Computed values

| compound | space group | case | theory | remark | ²⁷Al isotropic hyperfine coupling constant [MHz] | ²⁷Al dipolar hyperfine coupling b (A∥ = a_iso + 2b) [MHz] |
|---|---|---|---|---|---|---|
| wurtzite AlN | P63mc | Re on Al's site, charge +2, spin 1, about C3v symmetry, nucleus: Al with 4 N at 1.87 to 1.96 Å, 3.22 Å from the atom with the most spin, mean of 3 alike | PBEsol on HSE06 geometries | the isotropic part lacks core polarization | 9.13 | 1.50 |
| α-Al2O3 | R-3c | interstitial Co, charge 0, spin 1/2, about C1 symmetry, nucleus: Al with 5 O at 1.83 to 1.99 Å, 2.38 Å from the atom with the most spin | HSE06 | this charge is never the stable one; the isotropic part lacks core polarization | -34.2 | -0.66 |